Crystal, Space group, Case, Method, Result, measured
B6AsSb5, Cm, -, DFT-PBEsol, ρ_calc 6.031 g cm⁻³; average nearest-neighbor distance 2.198 Å; unit cell dimension a 12.10 Å; cell parameter along the b axis 3.649 Å; lattice parameter c 10.33 Å; conventional unit-cell parameter β 115.2 deg, -
RuIr3Si8, C2/m, -, DFT-PBEsol, ρ_calc 8.237 g cm⁻³; average nearest-neighbor distance 2.442 Å; unit cell dimension a 13.31 Å; cell parameter along the b axis 3.991 Å; lattice parameter c 6.955 Å; conventional unit-cell parameter β 99.91 deg, -
Hf3Pt2Si3, Cmcm, -, DFT-PBE, ρ_calc 12.59 g cm⁻³; average nearest-neighbor distance 2.530 Å; unit cell dimension a 3.954 Å; cell parameter along the b axis 10.28 Å; lattice parameter c 13.10 Å; average of the 4 shortest interatomic distances from the Pt site 2.462 Å, -
InMnO3, Pnma, -, DFT-PBEsol, ρ_calc 6.793 g cm⁻³; average nearest-neighbor distance 2.014 Å; unit cell dimension a 5.362 Å; cell parameter along the b axis 7.709 Å; lattice parameter c 5.152 Å; average of the 6 shortest interatomic distances from the Mn site 1.997 Å, -
stannite Cu2ZnSiTe4, I-42m, -, DFT-r2SCAN, ρ_calc 5.707 g cm⁻³; average nearest-neighbor distance 2.570 Å; unit cell dimension a 5.978 Å; lattice parameter c 11.90 Å; average of the 4 shortest interatomic distances from the Zn site 2.673 Å, "density 5.77 g/cm³ (stannite, 300 K, X-ray), a = 5.98, c = 11.78 Å (tetragonal)"
Sr2TeSeO6, Pm, -, DFT-PBEsol, ρ_calc 5.051 g cm⁻³; average nearest-neighbor distance 1.963 Å; unit cell dimension a 4.356 Å; cell parameter along the b axis 5.640 Å; lattice parameter c 6.679 Å; conventional unit-cell parameter β 106.8 deg, -
TaRe2SnSe3S5, P3m1, -, PBE+D3(BJ), ρ_calc 7.489 g cm⁻³; average nearest-neighbor distance 2.495 Å; unit cell dimension a 3.371 Å; lattice parameter c 24.09 Å; average of the 6 shortest interatomic distances from the Re site 2.438 Å, -
B2NSb, Imm2, -, rev-vdW-DF2, ρ_calc 4.405 g cm⁻³; average nearest-neighbor distance 1.637 Å; unit cell dimension a 2.923 Å; cell parameter along the b axis 7.094 Å; lattice parameter c 5.723 Å; average of the 3 shortest interatomic distances from the Sb site 2.129 Å, -
NaCl-type GaN, -, (001) in-plane biaxial strain of -3%, DFT-PBE, ρ_calc 7.334 g cm⁻³; average nearest-neighbor distance 2.073 Å; shortest bond length from Ga to its first coordination sphere 2.073 Å; d_max from Ga to its first coordination shell 2.207 Å; strain along the (001) plane normal 3.285 %, "unstrained GaN (zincblende, wurtzite): density 6.1 g/cm³ (300 K)"
SbB2N3, P63/mcm, -, rev-vdW-DF2, ρ_calc 4.744 g cm⁻³; average nearest-neighbor distance 1.573 Å; unit cell dimension a 4.927 Å; lattice parameter c 6.173 Å; average of the 3 shortest interatomic distances from the Sb site 2.111 Å, -
TiTaWCo9, P4mm, -, DFT-PBEsol, ρ_calc 11.64 g cm⁻³; average nearest-neighbor distance 2.488 Å; unit cell dimension a 3.555 Å; lattice parameter c 10.65 Å; average of the 12 shortest interatomic distances from the W site 2.498 Å, -
Pb2SnTiS6, Fm-3m, -, rVV10, ρ_calc 5.405 g cm⁻³; average nearest-neighbor distance 2.626 Å; unit cell dimension a 9.831 Å; closest interatomic contact involving lead 3.476 Å, -
Nb3AsP2, Cm, ordered Cm structure with 50% unlike-atom pairs, DFT-r2SCAN, ρ_calc 6.985 g cm⁻³; average nearest-neighbor distance 2.552 Å; unit cell dimension a 12.04 Å; cell parameter along the b axis 3.374 Å; lattice parameter c 10.13 Å; conventional unit-cell parameter β 106.3 deg, -
Co2Ag3Al, P2/m, -, DFT-PBEsol, ρ_calc 9.220 g cm⁻³; average nearest-neighbor distance 2.558 Å; unit cell dimension a 4.641 Å; cell parameter along the b axis 2.741 Å; lattice parameter c 6.717 Å; conventional unit-cell parameter β 99.13 deg, -
HfSn2GeO8, Cm, -, DFT-PBE, ρ_calc 6.376 g cm⁻³; average nearest-neighbor distance 1.996 Å; unit cell dimension a 10.97 Å; cell parameter along the b axis 3.974 Å; lattice parameter c 7.876 Å; conventional unit-cell parameter β 110.8 deg, -
cubic Sr2NiWO6, Fm-3m, -, DFT-r2SCAN, ρ_calc 6.937 g cm⁻³; average nearest-neighbor distance 2.104 Å; unit cell dimension a 7.894 Å; average of the 6 shortest interatomic distances from the Ni site 2.028 Å, "Sr2NiWO6 (tetragonal double perovskite, I4/m): density 6.97 g/cm³ (powder, nanostructure, 292 K, X-ray density, nanocrystalline, 49 nm crystallites, XRD Rietveld refinement)"